Calculated properties

We ran r2SCAN with HSE06's shift on non-crystalline Sb60Te29In6Se5 (remark: a learned potential made the glass) and found that its n at 1550 nm is 5.842.
When non-crystalline Se46Ge29S25 is calculated with r2SCAN with HSE06's shift (remark: a learned potential made the glass), the n at 1550 nm is 2.278.
When non-crystalline Se68.8Te16.1Ge15 is calculated with r2SCAN+D3 (remark: a learned potential made the glass), the ΔE_f is -0.0357 eV atom⁻¹.
When non-crystalline Ge50Se50 is calculated with r²SCAN (remark: a learned potential made the glass), the low-frequency dielectric constant is 20.0.
When non-crystalline ZnO-In2O3-MgO (molar ratio 60.5:16.3:23.3) is calculated with r2SCAN with HSE06's shift (remark: a learned potential made the glass), the n at 633 nm is 2.037.
We ran a learned potential on non-crystalline Te59.9Ge18Se13.1Sb9 and found that its mass density is 5.307 g/cm3, its number density of atoms is 28.84 atoms/nm³ and its average CN is 2.641.
When non-crystalline Al2O3-HfO2-ZrO2-SiO2 (molar ratio 30.7:26.1:24.8:18.3) is calculated with r²SCAN (remark: a learned potential made the glass), the low-frequency dielectric constant is 12.2.
When a-W70Si19Ti11 is calculated with r²SCAN (remark: a learned potential made the glass), the mass density is 14.77 g/cm3, the mean coordination number (MCN) is 12.5, the bond length (mean) is 2.830 Å and the energy of formation is 0.122 eV atom⁻¹.
When a-Co69P24C7 is calculated with r²SCAN (remark: a learned potential made the glass), the mass density is 7.634 g/cm3, the mean coordination number (MCN) is 10.9, the bond length (mean) is 2.417 Å and the energy of formation is -0.0951 eV atom⁻¹.
We ran r2SCAN with HSE06's shift on non-crystalline Al2O3-MgO-GeO2-SiO2 (molar ratio 43.9:24.5:20.1:11.5) (remark: a learned potential made the glass) and found that its calculated E_g (Tauc) is 5.11 eV and its n at 633 nm is 1.673.
We ran r²SCAN on a-Fe72B22Hf6 (remark: a learned potential made the glass) and found that its mass density is 8.092 g/cm3, its mean coordination number (MCN) is 12.0, its bond length (mean) is 2.491 Å and its energy of formation is -0.0227 eV atom⁻¹.
When amorphous Si61Al15Mg13B11 oxynitride with 61% N is calculated with r²SCAN (remark: a learned potential made the glass), the low-frequency dielectric constant is 7.31.
We ran r²SCAN on amorphous Hf73Si22Ta5 oxide (remark: a learned potential made the glass) and found that its low-frequency dielectric constant is 15.4.
We ran r2SCAN with HSE06's shift on non-crystalline SiO2-B2O3-GeO2 (molar ratio 72.9:10.5:16.6) (remark: a learned potential made the glass) and found that its calculated E_g (Tauc) is 6.60 eV and its n at 633 nm is 1.461.
When amorphous Al80P20 oxide is calculated with r²SCAN (remark: a learned potential made the glass), the low-frequency dielectric constant is 6.37.
When non-crystalline N46Si54 (2.952 g/cm3) is calculated with r²SCAN (remark: a learned potential made the glass), the low-frequency dielectric constant is 10.7.
When non-crystalline SnO2-ZnO (27 mol% ZnO, balance SnO2) is calculated with r2SCAN+rVV10 (remark: a learned potential made the glass), the mass density is 6.396 g/cm3, the tensile modulus is 128 GPa, the mean cation coordination number is 5.48, the bond length (mean) is 2.054 Å and the energy of formation is -1.72 eV atom⁻¹.
When non-crystalline ZnO-doped In2O3 (23 mol% ZnO) is calculated with r2SCAN+rVV10 (remark: a learned potential made the glass), the mass density is 6.787 g/cm3, the tensile modulus is 111 GPa, the mean cation coordination number is 5.45, the bond length (mean) is 2.144 Å and the energy of formation is -1.75 eV atom⁻¹.
When non-crystalline Al0.64Zr0.24Si0.12O0.86N0.55 is calculated with r²SCAN (remark: a learned potential made the glass), the low-frequency dielectric constant is 13.4.
When non-crystalline Si0.79Al0.12Zr0.09O0.5N0.96 is calculated with r2SCAN with HSE06's shift (remark: a learned potential made the glass), the calculated E_g (Tauc) is 3.73 eV and the n at 633 nm is 1.964.
When non-crystalline Te40Ge39Se21 is calculated with r2SCAN+rVV10 (remark: a learned potential made the glass), the mass density is 5.104 g/cm3, the tensile modulus is 25.4 GPa, the mean coordination number (MCN) is 2.78, the bond length (mean) is 2.572 Å and the energy of formation is -0.0279 eV atom⁻¹.
We ran r2SCAN+rVV10 on non-crystalline La2O3-TiO2-HfO2-ZrO2 (molar ratio 47.1:35.3:8.8:8.8) (remark: a learned potential made the glass) and found that its mass density is 5.937 g/cm3, its tensile modulus is 92.2 GPa, its mean cation coordination number is 6.42, its bond length (mean) is 2.339 Å and its energy of formation is -3.67 eV atom⁻¹.
When amorphous Sb33Te35Se32 is calculated with r2SCAN with HSE06's shift (remark: a learned potential made the glass), the n at 1550 nm is 4.393.
We ran r2SCAN+rVV10 on non-crystalline Si0.68Ca0.32O0.52N0.78 (remark: a learned potential made the glass) and found that its mass density is 2.939 g/cm3, its tensile modulus is 134 GPa, its mean cation coordination number is 4.69, its bond length (mean) is 2.028 Å and its energy of formation is -1.98 eV atom⁻¹.
We ran r2SCAN with HSE06's shift on non-crystalline ZrO2-SiO2-Al2O3 (molar ratio 89.7:7.2:3.1) (remark: a learned potential made the glass) and found that its calculated E_g (Tauc) is 5.03 eV and its n at 633 nm is 2.161.
We ran r2SCAN+rVV10 on non-crystalline SiO2-B2O3-P2O5 (molar ratio 68.4:21.1:10.5) (remark: a learned potential made the glass) and found that its mass density is 2.164 g/cm3, its tensile modulus is 51.0 GPa, its mean cation coordination number is 3.73, its bond length (mean) is 1.539 Å and its energy of formation is -2.72 eV atom⁻¹.
We ran r2SCAN with HSE06's shift on non-crystalline Te47Se34Ge19 (remark: a learned potential made the glass; this method failed a lab check: Tauc gap, between like materials) and found that its calculated E_g (Tauc) is 0.879 eV.
We ran a learned potential on non-crystalline SiO2-La2O3 (molar ratio 93.6:6.4) and found that its mass density is 2.666 g/cm3, its number density of atoms is 65.24 atoms/nm³ and its mean cation coordination number is 4.27.
When amorphous Ta44Zr37Pb19 oxide is calculated with r²SCAN (remark: a learned potential made the glass), the low-frequency dielectric constant is 22.9.
When non-crystalline SnO2-ZnO-In2O3 (42.5 mol% ZnO and 14.9 mol% In2O3, balance SnO2) is calculated with r²SCAN (remark: a learned potential made the glass), the low-frequency dielectric constant is 14.9.
When amorphous Ti65Sr28Y7 oxide is calculated with r²SCAN (remark: a learned potential made the glass), the low-frequency dielectric constant is 19.2.
When amorphous In86Si9Zn5 oxide is calculated with r2SCAN with HSE06's shift (remark: a learned potential made the glass), the n at 633 nm is 2.075.